Computed values

Formula & Symmetry & Theory & E$_{mix}$ (ref. ZnIn$_2$Te$_4$ and ZnGa$_2$Te$_4$, both I$\bar{4}$) [meV atom⁻¹] \\
\hline
ZnInGaTe$_4$ & C2, no. 5 & r²SCAN & 3.743 \\